Computed values

formula	symmetry	functional	result
thallium copper sulfide TlCu3S2	No. 12	r2SCAN	rigidity modulus 17 GPa; E 47 GPa
LiMgN (lithium magnesium nitride)	No. 216	r2SCAN	rigidity modulus 91 GPa; E 214 GPa
La3PSe2	Immm	r2SCAN	volume per atom 28 A^3/atom
ordered Sr0.8Ca0.2Cl2	No. 71	HSE06	calculated minimum vertical gap between the valence and conduction bands 6.66 eV
Fe3Pd4	C2/m	r2SCAN	formation energy from the elements -0.1 eV per atom
chalcopyrite copper indium diselenide	-	r2SCAN	magnetic moment 0.0 μB per atom
nickel vanadium oxide NiVO4	No. 12	r²SCAN+U	magnetic moment 0.0 μB per atom
barium mercury sulfide BaHgS2	No. 26	HSE06	calculated minimum vertical gap between the valence and conduction bands 2.03 eV; calculated fundamental gap including spin–orbit effects 1.95 eV